DFT results

the gas-phase reaction SiH3CH3 → CH3 + SiH3 was studied in a collision-limit estimate on PBE0-D3(BJ) with Lindemann falloff (remark: not checked against measurements), where its decadic logarithm of the maximum rate coefficient in s⁻¹ at 300 °C in 100 Pa of N2 equals -15.0.
the gas-phase reaction CH2CHCHCCCH2 → CH2CCHCCCH2 + H was studied in a collision-limit estimate on ωB97M-V//PBE0-D3(BJ) with Lindemann falloff (remark: not checked against measurements), where its decadic logarithm of the maximum rate coefficient in s⁻¹ at 300 °C in 100 Pa of N2 equals -16.7.
Within a collision-limit estimate on PBE0-D3(BJ) with Lindemann falloff, the gas-phase reaction cyclo[C(CH3)CH2CH2CH2CH2CH] → cyclo[C(CH3)CH2CH2CH2CHCH] + H (remark: not checked against measurements) is found to have a decadic logarithm of the maximum rate coefficient in s⁻¹ at 300 °C in 100 Pa of N2 of -12.9.
Within a collision-limit estimate on ωB97M-V//PBE0-D3(BJ) with Lindemann falloff, the gas-phase reaction CoCp(CO)2 → CoCp(CO) + CO (remark: not checked against measurements; unsure, as CCSD(T) disagrees; the products need a change of spin) is found to have a decadic logarithm of the maximum rate coefficient in s⁻¹ at 300 °C in 100 Pa of N2 of 5.4.
the gas-phase reaction Sc(MeCp)3 → Sc(cyclo[C(CH2)CHCHCHCH])(MeCp) + cyclo[C(CH3)CHCH2CHCH] was studied in transition-state theory on ωB97M-V//PBE0-D3(BJ) with Lindemann falloff (remark: this method missed its lab check on main-group rates; the saddle lies below the separated products; a bond opens before this saddle, over an unknown barrier), where its decadic logarithm of the maximum rate coefficient in s⁻¹ at 300 °C in 100 Pa of N2 equals -5.5.
the gas-phase reaction Al(N(CH3)2)2I → Al(N(CH3)2)(CH3N)I + CH3 was studied in a collision-limit estimate on ωB97M(2)//PBE0-D3(BJ) with Lindemann falloff (remark: not checked against measurements), where its decadic logarithm of the maximum rate coefficient in s⁻¹ at 300 °C in 100 Pa of N2 equals -13.8.
Within a collision-limit estimate on ωB97M-V//PBE0-D3(BJ) with Lindemann falloff, the gas-phase reaction NbOCl3 → NbCl3 + O (remark: not checked against measurements) is found to have a decadic logarithm of the maximum rate coefficient in s⁻¹ at 300 °C in 100 Pa of N2 of -46.8.
Within a collision-limit estimate on CCSD(T)//PBE0-D3(BJ) with Lindemann falloff, the gas-phase reaction AlFI2 → AlFI + I (remark: not checked against measurements) is found to have a decadic logarithm of the maximum rate coefficient in s⁻¹ at 300 °C in 100 Pa of N2 of -16.9.
the gas-phase reaction Al(C2H5)F2 → AlF2 + C2H5 was studied in a collision-limit estimate on PBE0-D3(BJ) with Lindemann falloff (remark: not checked against measurements), where its decadic logarithm of the maximum rate coefficient in s⁻¹ at 300 °C in 100 Pa of N2 equals -9.6.
Within a collision-limit estimate on ωB97M(2)//PBE0-D3(BJ) with Lindemann falloff, the gas-phase reaction Al(hfac)(CH3)2 → Al(CH3)2 + hfac (hfac: hexafluoroacetylacetonate) (remark: not checked against measurements) is found to have a decadic logarithm of the maximum rate coefficient in s⁻¹ at 300 °C in 100 Pa of N2 of -32.2.
Within a collision-limit estimate on r2SCAN-D4//PBE0-D3(BJ) with Lindemann falloff, the gas-phase reaction WOI4 → WOI3 + I (remark: not checked against measurements) is found to have a decadic logarithm of the maximum rate coefficient in s⁻¹ at 300 °C in 100 Pa of N2 of 2.7.
the gas-phase reaction Rh(MeCp)(chd) → Rh(cyclo[CH2CHCHCHCHCH])(MeCp) + H (chd: 1,3-cyclohexadiene) was studied in a collision-limit estimate on ωB97M-V//PBE0-D3(BJ) with Lindemann falloff (remark: not checked against measurements), where its decadic logarithm of the maximum rate coefficient in s⁻¹ at 300 °C in 100 Pa of N2 equals -13.6.
Within a collision-limit estimate on ωB97M(2)//PBE0-D3(BJ) with Lindemann falloff, the gas-phase reaction Al(acac)Cl2 → Al(acac)Cl + Cl (acac: acetylacetonate) (remark: not checked against measurements) is found to have a decadic logarithm of the maximum rate coefficient in s⁻¹ at 300 °C in 100 Pa of N2 of -30.6.
the gas-phase reaction NbI3 → NbI2 + I was studied in a collision-limit estimate on ωB97M(2)//PBE0-D3(BJ) with Lindemann falloff (remark: not checked against measurements), where its decadic logarithm of the maximum rate coefficient in s⁻¹ at 300 °C in 100 Pa of N2 equals -12.6.
Within a collision-limit estimate on ωB97M-V//PBE0-D3(BJ) with Lindemann falloff, the gas-phase reaction AlH(CH3)F → AlHF + CH3 (remark: not checked against measurements) is found to have a decadic logarithm of the maximum rate coefficient in s⁻¹ at 300 °C in 100 Pa of N2 of -15.5.
the gas-phase reaction Ru(cymene)(tmm) → Ru(cymene) + tmm (cymene: p-cymene, tmm: trimethylenemethane) was studied in a collision-limit estimate on CCSD(T)//PBE0-D3(BJ) with Lindemann falloff (remark: not checked against measurements; a species has a lower, rearranged form), where its decadic logarithm of the maximum rate coefficient in s⁻¹ at 300 °C in 100 Pa of N2 equals -27.6.
Within transition-state theory on PBE0-D3(BJ) with Lindemann falloff, the gas-phase reaction Al(EtCp)Cl2 → AlHCl2 + cyclo[C(CHCH3)CHCHCHCH] (remark: the same calculation in ωB97M-V missed its lab check on main-group rates; the saddle lies below the separated products; a bond opens before this saddle, over an unknown barrier) is found to have a decadic logarithm of the maximum rate coefficient in s⁻¹ at 300 °C in 100 Pa of N2 of -4.1.
the gas-phase reaction CH3CH2CH2CH2CH3 → CH3CH2CH2CH2 + CH3 was studied in a collision-limit estimate on r2SCAN-D4//PBE0-D3(BJ) with Lindemann falloff (remark: not checked against measurements), where its decadic logarithm of the maximum rate coefficient in s⁻¹ at 300 °C in 100 Pa of N2 equals -11.0.
Within a collision-limit estimate on r2SCAN-D4//PBE0-D3(BJ) with Lindemann falloff, the gas-phase reaction CHCCHCCHCHO → CHCCHCCH + HCO (remark: not checked against measurements) is found to have a decadic logarithm of the maximum rate coefficient in s⁻¹ at 300 °C in 100 Pa of N2 of -6.3.
Within a collision-limit estimate on ωB97M-V//PBE0-D3(BJ) with Lindemann falloff, the gas-phase reaction RhCl(PF3)2 → RhCl(PF3) + PF3 (remark: not checked against measurements; unsure, as CCSD(T) disagrees; spin-orbit coupling is treated only roughly; a ground state's spin is unsure; the products need a change of spin) is found to have a decadic logarithm of the maximum rate coefficient in s⁻¹ at 300 °C in 100 Pa of N2 of 2.2.
the gas-phase reaction CH2CHOH → CH2CHO + H was studied in a collision-limit estimate on ωB97M-V//PBE0-D3(BJ) with Lindemann falloff (remark: not checked against measurements), where its decadic logarithm of the maximum rate coefficient in s⁻¹ at 300 °C in 100 Pa of N2 equals -16.2.
Within a collision-limit estimate on ωB97M(2)//PBE0-D3(BJ) with Lindemann falloff, the gas-phase reaction TaF3 → TaF2 + F (remark: not checked against measurements; a ground state's spin is unsure; the products need a change of spin) is found to have a decadic logarithm of the maximum rate coefficient in s⁻¹ at 300 °C in 100 Pa of N2 of -42.6.
Within a collision-limit estimate on CCSD(T)//PBE0-D3(BJ) with Lindemann falloff, the gas-phase reaction Si2H6 → SiH3SiH2 + H (remark: not checked against measurements) is found to have a decadic logarithm of the maximum rate coefficient in s⁻¹ at 300 °C in 100 Pa of N2 of -16.3.
Within transition-state theory on ωB97M-V//PBE0-D3(BJ) with Lindemann falloff, the gas-phase reaction Ni(Me-amd)2 → Ni(CH3NC(CH3)NCH2) + HMe-amd (HMe-amd: N,N'-dimethylacetamidine, Me-amd: N,N'-dimethylacetamidinate) (remark: this method missed its lab check on main-group rates; the saddle lies below the separated products; unsure, as CCSD(T) disagrees; spin-contaminated; a ground state's spin is unsure; a bond opens before this saddle, over an unknown barrier) is found to have a decadic logarithm of the maximum rate coefficient in s⁻¹ at 300 °C in 100 Pa of N2 of -7.4.
Within a collision-limit estimate on ωB97M(2)//PBE0-D3(BJ) with Lindemann falloff, the gas-phase reaction CH3CH2CCH → CH3CHCCH + H (remark: not checked against measurements) is found to have a decadic logarithm of the maximum rate coefficient in s⁻¹ at 300 °C in 100 Pa of N2 of -16.8.
the gas-phase reaction Al(C2H5)2(EtCp) → Al(C2H5)2(CH3) + cyclo[C(CH2)CHCHCHCH] was studied in transition-state theory on r2SCAN-D4//PBE0-D3(BJ) with Lindemann falloff (remark: the same calculation in ωB97M-V missed its lab check on main-group rates; a bond opens before this saddle, over an unknown barrier), where its decadic logarithm of the maximum rate coefficient in s⁻¹ at 300 °C in 100 Pa of N2 equals -2.6.
Within a collision-limit estimate on PBE0-D3(BJ) with Lindemann falloff, the gas-phase reaction CH3C(CH2)NCH2 → CH3CCH2 + CH2N (remark: not checked against measurements) is found to have a decadic logarithm of the maximum rate coefficient in s⁻¹ at 300 °C in 100 Pa of N2 of -12.3.
Within a collision-limit estimate on PBE0-D3(BJ) with Lindemann falloff, the gas-phase reaction Co(Me-amd)2 → Co(Me-amd) + Me-amd (Me-amd: N,N'-dimethylacetamidinate) (remark: not checked against measurements; a ground state's spin is unsure) is found to have a decadic logarithm of the maximum rate coefficient in s⁻¹ at 300 °C in 100 Pa of N2 of -16.4.
Within a collision-limit estimate on ωB97M(2)//PBE0-D3(BJ) with Lindemann falloff, the gas-phase reaction CH3CCH → CH2CCH + H (remark: not checked against measurements) is found to have a decadic logarithm of the maximum rate coefficient in s⁻¹ at 300 °C in 100 Pa of N2 of -18.6.
Within transition-state theory on CCSD(T)//PBE0-D3(BJ) with Lindemann falloff, the gas-phase reaction Pt(CH2CHCH2)2 → Pt + CH2CHCH2CH2CHCH2 (remark: the same calculation in ωB97M-V missed its lab check on main-group rates; the saddle lies below the separated products; spin-orbit coupling is treated only roughly; a ground state's spin is unsure; the products need a change of spin) is found to have a decadic logarithm of the maximum rate coefficient in s⁻¹ at 300 °C in 100 Pa of N2 of -15.5.
Within a collision-limit estimate on CCSD(T)//PBE0-D3(BJ) with Lindemann falloff, the gas-phase reaction Al(CH3O)(CH3)2 → Al(CH3)2 + CH3O (remark: not checked against measurements) is found to have a decadic logarithm of the maximum rate coefficient in s⁻¹ at 300 °C in 100 Pa of N2 of -26.8.
the gas-phase reaction Al(EtCp)(CH3)2 → AlH(CH3)2 + cyclo[C(CHCH3)CHCHCHCH] was studied in transition-state theory on ωB97M-V//PBE0-D3(BJ) with Lindemann falloff (remark: this method missed its lab check on main-group rates; the saddle lies below the separated products; a bond opens before this saddle, over an unknown barrier), where its decadic logarithm of the maximum rate coefficient in s⁻¹ at 300 °C in 100 Pa of N2 equals -3.1.